First-principles data

| formula | space group | system | functional | remark | result |
|---|---|---|---|---|---|
| ScAl intermetallic | Pm-3m, No. 221 | Ga diffusing by the vacancy mechanism, Al-site substitutional–vacancy pair, vacancy also on the Al site | RPBE on r2SCAN geometries | not checked against measurements; the whole cell distorts, so it may depend on the cell's size; an upper bound; activation energies built on it missed their lab check | 3D migration barrier 2.42 eV; energy of the highest solute–vacancy exchange transition state above the lowest-energy solute–vacancy pair 2.06 eV |
| tantalum aluminum carbide (Ta2AlC) | P6_3/mmc, No. 194 | Ti diffusing by the vacancy mechanism, from substitutional Ti on the Al sublattice plus an Al vacancy, the most stable pair having Ti on an Ta site | RPBE on r2SCAN geometries | not checked against measurements; activation energies built on it missed their lab check | in-plane migration barrier, (001) plane 1.29 eV; energy of the highest solute–vacancy exchange transition state above the lowest-energy solute–vacancy pair 1.29 eV |
| diffusion of the interstitial O along the coincidence interface of B20 CoSi(001) with Ti-terminated TiN(111) | - | coincidence-site match of 6:15 surface cells, θ = 0°, TiN strain 1.5%, -2.4% | DFT-PBEsol | the same calculation in r2SCAN missed its lab check; an idealized interface; not relaxed in its magnetic state; the interface was relaxed in a higher electronic state | activation energy for migration along [100] 1.58 eV; activation energy for migration along [010] 1.95 eV; minimum migration barrier over directions, relative to the bulk value 0.61 eV; migration barrier in the easiest direction minus the bulk's, plus the segregation energy -3.37 eV |
| niobium trialuminide | I4/mmm, No. 139 | Mn diffusing by the vacancy mechanism, Al-site substitutional–vacancy pair, vacancy also on the Al site | DFT (r2SCAN) | not checked against measurements; activation energies built on it missed their lab check | in-plane migration barrier, (001) plane 1.19 eV; upper limit on the migration energy for diffusion in all three dimensions 1.49 eV; energy of the highest solute–vacancy exchange transition state above the lowest-energy solute–vacancy pair 1.19 eV |
| zirconium disilicide | Cmcm, No. 63 | diffusion of interstitial Ti, lattice parameters ordered b > a > c | RPBE on r2SCAN geometries | not checked against measurements | E_m along [100] 1.80 eV; in-plane migration barrier, (010) plane 1.88 eV; upper limit on the migration energy for diffusion in all three dimensions 4.15 eV; dissolution energy of Ti at the rate-limiting saddle point (reference: bulk titanium) 3.44 eV |
| diffusion of the F interstitial or interstitialcy along the (10-12) twin boundary in WC-type TaN | - | - | DFT (r2SCAN) | not checked against measurements; may depend on the cell's width | activation energy for migration along [10-1-1] 4.02 eV; minimum migration barrier over directions, relative to the bulk value -2.05 eV; migration barrier in the easiest direction minus the bulk's, plus the segregation energy -5.44 eV |
| molybdenum disilicide | I4/mmm, No. 139 | Zr diffusing by the vacancy mechanism, Mo-site substitutional–vacancy pair, vacancy also on the Mo site | PBEsol on r2SCAN geometries | not checked against measurements; an upper bound; activation energies built on it missed their lab check | in-plane migration barrier, (001) plane 5.98 eV; energy of the highest solute–vacancy exchange transition state above the lowest-energy solute–vacancy pair 3.83 eV |
| diffusion of the pair of substitutional Ta and a vacancy on Si sites along the (112)[1-10] symmetric tilt grain boundary in C11b WSi2 | - | - | DFT (r2SCAN) | not checked against measurements | activation energy for migration along [11-1] 5.23 eV |
| rhodium silicide | Pnma, No. 62 | diffusion of interstitial Cu, c > a > b | optB86b-vdW on r2SCAN geometries | not checked against measurements | E_m along [010] 1.01 eV; in-plane migration barrier, (100) plane 1.53 eV; 3D migration barrier 1.82 eV; dissolution energy of Cu at the rate-limiting saddle point (reference: bulk copper) 2.91 eV |
| diffusion of the pair of substitutional Zr and a vacancy on Al sites in bulk CsCl-type IrAl | - | - | DFT-PBEsol | not checked against measurements | E_m 3.28 eV |
| ruthenium monosilicide | Pm-3m, No. 221 | Pd diffusing by the vacancy mechanism, Si-site substitutional–vacancy pair, vacancy also on the Si site | optB86b-vdW on r2SCAN geometries | not checked against measurements; activation energies built on it missed their lab check | 3D migration barrier 2.87 eV; energy of the highest solute–vacancy exchange transition state above the lowest-energy solute–vacancy pair 2.87 eV |
| niobium metal | Im-3m, No. 229 | Be diffusing by the vacancy mechanism, Nb-site substitutional–vacancy pair, vacancy also on the Nb site | optB86b-vdW on r2SCAN geometries | not checked against measurements | 3D migration barrier 0.91 eV; energy of the highest solute–vacancy exchange transition state above the lowest-energy solute–vacancy pair 0.91 eV; solute–vacancy binding energy (positive = attractive) 0.41 eV |
| diffusion of the pair of substitutional Si and a vacancy on Ti sites along the Σ13 (510)[001] symmetric tilt grain boundary in rock-salt TiN | - | - | RPBE | not checked against measurements; not relaxed in its magnetic state | activation energy for migration along [001] 2.20 eV; minimum migration barrier over directions, relative to the bulk value -1.12 eV; migration barrier in the easiest direction minus the bulk's, plus the segregation energy -2.22 eV |
| WC | P-6m2 | Ti migration by the interstitial mechanism | optB86b-vdW on r2SCAN geometries | not checked against measurements | in-plane migration barrier, (001) plane 1.71 eV; upper limit on the migration energy for diffusion in all three dimensions 2.69 eV; dissolution energy of Ti at the rate-limiting saddle point (reference: bulk titanium) 10.93 eV |
| argutite (germanium oxide) | - | diffusion of interstitial Mo, path: the lowest for long-range travel along one line, charge +2 | DFT (r2SCAN) | not checked against measurements | migration energy 1.88 eV |
| diffusion of the pair of substitutional Cl and a vacancy on Al sites along the Σ11 (113)[1-10] symmetric tilt grain boundary in L12 Al3Sc | - | - | DFT (r2SCAN) | not checked against measurements; a lower path may exist | activation energy for migration along [1-10] 1.84 eV; activation energy for migration along [33-2] 2.10 eV; minimum migration barrier over directions, relative to the bulk value 0.24 eV; migration barrier in the easiest direction minus the bulk's, plus the segregation energy -0.84 eV |
| diffusion of the pair of substitutional Ag and a vacancy on Ni sites along the Σ5 (310)[001] symmetric tilt grain boundary in CsCl-type NiAl | - | - | RPBE | not checked against measurements; a path might leave an antisite behind; a lower path may exist | activation energy for migration along [1-30] 3.63 eV; minimum migration barrier over directions, relative to the bulk value -0.43 eV; migration barrier in the easiest direction minus the bulk's, plus the segregation energy -1.87 eV |
| diffusion of the pair of substitutional Al and a vacancy on Si sites along the (011) twin boundary in C54 TiSi2 | - | a, b, c in order of increasing length | DFT-PBEsol | not checked against measurements | activation energy for migration along [100] 0.99 eV; activation energy for migration along [01-1] 0.91 eV; minimum migration barrier over directions, relative to the bulk value 0.11 eV; migration barrier in the easiest direction minus the bulk's, plus the segregation energy -0.33 eV |
| C-type scandium(III) oxide | - | diffusion of interstitial Ge, path: the lowest for long-range travel, charge 0 | DFT (r2SCAN) | not checked against measurements | migration energy 1.38 eV; ΔV_m (> 0 if the migration barrier rises under compression) 5.0 Å^3; strain derivative of the migration barrier for biaxial strain in the (001) plane (tensile positive), minimum over orientations -176 meV/%; rate of change of the diffusion barrier with equibiaxial tensile strain in the (001) plane, highest value over orientations 93 meV/%; smallest signed change in migration barrier per unit tensile strain over all orientations, uniaxial stress along [110] -67 meV/%; maximum strain derivative of the migration barrier over orientations, uniaxial stress along [110] (tensile strain positive) 96 meV/% |
| diffusion of the pair of substitutional C and a vacancy on Si sites along the Σ11 (113)[1-10] symmetric tilt grain boundary in fluorite CoSi2 | - | - | RPBE | not checked against measurements; a lower path may exist | activation energy for migration along [1-10] 1.55 eV; activation energy for migration along [33-2] 1.99 eV; minimum migration barrier over directions, relative to the bulk value 0.25 eV; migration barrier in the easiest direction minus the bulk's, plus the segregation energy -1.57 eV |
| diffusion of the pair of substitutional Cu and a vacancy on Si sites along the coincidence interface of tetragonal MoSi2(110) with Ti-terminated TiN(111) | - | coincidence-site match of 4:9 surface cells, θ = 0.1°, TiN strain 0.9%, 0.6% | DFT (r2SCAN) | this method missed its lab check; an idealized interface | activation energy for migration along [-111] 1.82 eV; in-plane migration barrier perpendicular to [-111] 1.82 eV; minimum migration barrier over directions, relative to the bulk value 1.22 eV; migration barrier in the easiest direction minus the bulk's, plus the segregation energy -0.01 eV |
| diffusion of the pair of substitutional S and a vacancy on Al sites in bulk CsCl-type RhAl | - | - | RPBE | not checked against measurements | E_m 1.87 eV |
| diffusion of the pair of substitutional S and a vacancy on Si sites along the coincidence interface of tetragonal MoSi2(110) with Si-terminated 3C-SiC(111) | - | coincidence-site match of 4:9 surface cells, θ = 0.1°, SiC strain -2%, -2.3% | DFT (r2SCAN) | this method missed its lab check; an idealized interface | activation energy for migration along [-111] 2.68 eV; in-plane migration barrier perpendicular to [-111] 2.68 eV; minimum migration barrier over directions, relative to the bulk value 1.53 eV; migration barrier in the easiest direction minus the bulk's, plus the segregation energy -0.59 eV |
| Pd adatom on MnP-structured PdSi(001) with Si termination | - | non-reconstructed surface, lowest-γ termination | DFT (r2SCAN) | this method missed its lab check on pure metals' adatoms; its lowest form is 2 × Si vacancy plus 2 × Si adatom plus Pd adatom; a lower path may exist; a lower form of the defect may exist; may depend on the cell's size; this ideal face wouldn't be stable in equilibrium | E_m (∥ [010]) 1.27 eV; E_m along [010] (from the lowest metastable state on the path) 1.13 eV; relative saddle energy (path ∥ [010], unreconstructed defect taken as zero) 0.67 eV; migration energy E_m for motion across [010] 1.70 eV; ΔE_mig (⊥ [010], relative to lowest metastable state on path) 1.25 eV; E_saddle (⊥ [010], relative to the unreconstructed defect) 1.10 eV |
| diffusion of the O vacancy along the (111) twin boundary in monoclinic HfO2 | - | charge +2 | DD-PBE0 | the same calculation in r2SCAN missed its lab check; no finite-size charge correction; the two grains differ in potential | activation energy for migration along [1-10] 1.87 eV; in-plane migration barrier perpendicular to [1-10] 1.87 eV; minimum migration barrier over directions, relative to the bulk value 1.03 eV |
| ditantalum nitride | P-31m, No. 162 | Ge diffusing by the vacancy mechanism, Ta-site substitutional–vacancy pair, vacancy also on the Ta site | optB86b-vdW on r2SCAN geometries | not checked against measurements; activation energies built on it missed their lab check | E_m along [001] 3.78 eV; upper limit on the migration energy for diffusion in all three dimensions 3.83 eV; energy of the highest solute–vacancy exchange transition state above the lowest-energy solute–vacancy pair 3.78 eV |
| vanadium aluminum carbide | P6_3/mmc, No. 194 | Ir diffusing by the vacancy mechanism, Al-site substitutional–vacancy pair, vacancy also on the Al site | DFT (r2SCAN) | not checked against measurements; activation energies built on it missed their lab check | in-plane migration barrier, (001) plane 1.21 eV; energy of the highest solute–vacancy exchange transition state above the lowest-energy solute–vacancy pair 1.21 eV |
| diffusion of the interstitial B along the (211) twin boundary in θ-CuAl2 | - | - | DFT (r2SCAN) | not checked against measurements | activation energy for migration along [01-1] 1.34 eV; in-plane migration barrier perpendicular to [01-1] 1.34 eV; minimum migration barrier over directions, relative to the bulk value 1.06 eV; migration barrier in the easiest direction minus the bulk's, plus the segregation energy 0.44 eV |
| TiSi | Pnma | Ta migration by the vacancy mechanism, on Ti's site, paired with a vacancy of Ti, axes b < c < a | DFT (r2SCAN) | not checked against measurements; activation energies built on it missed their lab check | E_m along [010] 4.08 eV; upper limit on the migration energy for diffusion in all three dimensions 4.53 eV; energy of the highest solute–vacancy exchange transition state above the lowest-energy solute–vacancy pair 4.08 eV |
| α-calcium fluoride | - | diffusion of interstitial Cr, path: the lowest for long-range travel, charge +1 | hybrid DFT (HSE06) | depends on the cell's size; not checked against measurements | migration energy 1.52 eV; ΔV_m (> 0 if the migration barrier rises under compression) 14.8 Å^3 |
| MoC | P-6m2 | Bi migration by the vacancy mechanism, on Mo's site, paired with a vacancy of Mo | PBEsol on r2SCAN geometries | not checked against measurements; activation energies built on it missed their lab check | 3D migration barrier 3.89 eV; energy of the highest solute–vacancy exchange transition state above the lowest-energy solute–vacancy pair 1.68 eV |